Within DFT-PBEsol, AuKP2 (#8) is found to have an average nearest-neighbor distance at the 3-coordinate K site of 3.230 Å.